Formula & Symmetry & Method & Result \\
\hline
SnSiO3 & R-3 & r2SCAN+rVV10 & effective mass of holes in the a–b plane 0.49 mₑ; m*h,∥c 0.38 mₑ \\
MgNiPdF6 & P4_2nm & r2SCAN+U & mean Bader basin volume V_Bader of Mg 4.6 Å3; mean Bader basin volume V_Bader of Ni 8.9 Å3; mean Bader basin volume V_Bader of Pd 14.6 Å3; mean Bader basin volume V_Bader of F 13.3 Å3 \\